{"formula": "S-site-doped 2H-MoS₂ (P63/mmc) with an atomic ratio Br/(S + Br) of 2.08% (7.7×10²⁰ cm⁻³)", "case": "bulk van der Waals crystal, ordered neutral dopants, lattice fixed at undoped-host r2SCAN+rVV10 values, 3m site, without spin-orbit coupling", "xc": "r2SCAN on r2SCAN+rVV10 geometries", "remark": "not checked against measurements; another form is close in energy, and other methods may prefer it; its carriers are neither clearly free nor bound", "energy of the conduction valley at K relative to the band edge (undoped host) [eV]": 0.064, "change on doping in the energy of the conduction valley at K relative to the band edge [eV]": 0.093}